With r2SCAN, we obtain for CoNb2N3 [P-62m] a crystallographic density D_x of 7.33 g cm⁻³, a signed distance to the hull of all other phases (positive above) of 52 meV/atom, a crystal binding energy relative to isolated atoms of 6.22 eV per atom and a DOS(E_F) of 0.24 per eV per atom.

With r2SCAN, we obtain for Cu6Sn [P-3] a crystallographic density D_x of 8.63 g cm⁻³, a signed distance to the hull of all other phases (positive above) of 35 meV/atom, a crystal binding energy relative to isolated atoms of 3.77 eV per atom and a DOS(E_F) of 0.31 per eV per atom.

Calculations on ScZr3N5 [#2] with r2SCAN yield a crystallographic density D_x of 5.46 g cm⁻³, a signed distance to the hull of all other phases (positive above) of 45 meV/atom and a crystal binding energy relative to isolated atoms of 6.85 eV per atom.

Calculations on La2Be2GeSi [#187] with r2SCAN yield a crystallographic density D_x of 5.32 g cm⁻³, a signed distance to the hull of all other phases (positive above) of 6 meV/atom, a crystal binding energy relative to isolated atoms of 4.66 eV per atom and a DOS(E_F) of 0.36 per eV per atom.

Calculations on PdScTe3 [P4mm] with r2SCAN+rVV10 yield a crystallographic density D_x of 7.14 g cm⁻³, a signed distance to the hull of all other phases (positive above) of 206 meV/atom, a crystal binding energy relative to isolated atoms of 3.93 eV per atom and a DOS(E_F) of 0.40 per eV per atom.

With SCAN, we obtain for MgBe2P2 [P-3m1] a crystallographic density D_x of 2.45 g cm⁻³.

Calculations on FeScAlCrTe6 [#2] with r2SCAN+rVV10 yield a crystallographic density D_x of 5.39 g cm⁻³, a signed distance to the hull of all other phases (positive above) of 77 meV/atom, a crystal binding energy relative to isolated atoms of 3.72 eV per atom and a DOS(E_F) of 0.28 per eV per atom.

With r2SCAN, we obtain for CoIn [#191] a crystallographic density D_x of 8.13 g cm⁻³, a signed distance to the hull of all other phases (positive above) of 25 meV/atom, a crystal binding energy relative to isolated atoms of 3.55 eV per atom and a DOS(E_F) of 0.53 per eV per atom.

With r2SCAN, we obtain for ZnGeP2 [#115] a crystallographic density D_x of 4.17 g cm⁻³, a signed distance to the hull of all other phases (positive above) of 27 meV/atom and a crystal binding energy relative to isolated atoms of 3.29 eV per atom. Experimentally, ZnGeP2 (chalcopyrite, I-42d) has a density of 4.17 g/cm³.

With r2SCAN+U, we obtain for Ni2O3 [#43] a crystallographic density D_x of 6.18 g cm⁻³, a signed distance to the hull of all other phases (positive above) of 166 meV/atom and a DOS(E_F) of 0.12 per eV per atom. When Ni2O3 (phase not stated) is measured, the density is 4.8 g/cm³.

With r2SCAN, we obtain for MnP-type NiGe a crystallographic density D_x of 8.21 g cm⁻³, a signed distance to the hull of all other phases (positive above) of -39 meV/atom, a crystal binding energy relative to isolated atoms of 4.52 eV per atom and a DOS(E_F) of 0.28 per eV per atom.

With r2SCAN, we obtain for IrZn4C3 [Pc] a crystallographic density D_x of 8.14 g cm⁻³, a signed distance to the hull of all other phases (positive above) of 66 meV/atom, a crystal binding energy relative to isolated atoms of 4.57 eV per atom and a DOS(E_F) of 0.19 per eV per atom.

Calculations on Mg2Sc2O5 [#2] with r2SCAN yield a crystallographic density D_x of 3.60 g cm⁻³, a signed distance to the hull of all other phases (positive above) of 90 meV/atom and a crystal binding energy relative to isolated atoms of 6.23 eV per atom.

Calculations on W2CoB2 [P4/mbm] with r2SCAN yield a crystallographic density D_x of 14.52 g cm⁻³, a signed distance to the hull of all other phases (positive above) of 102 meV/atom, a crystal binding energy relative to isolated atoms of 6.93 eV per atom and a DOS(E_F) of 0.52 per eV per atom.

Calculations on CuNbCO5 [#2] with r2SCAN+rVV10 yield a crystallographic density D_x of 4.79 g cm⁻³, a signed distance to the hull of all other phases (positive above) of 69 meV/atom and a crystal binding energy relative to isolated atoms of 5.96 eV per atom.

Calculations on RbCdAs [#129] with r2SCAN+rVV10 yield a crystallographic density D_x of 5.25 g cm⁻³, a signed distance to the hull of all other phases (positive above) of -96 meV/atom and a crystal binding energy relative to isolated atoms of 2.28 eV per atom.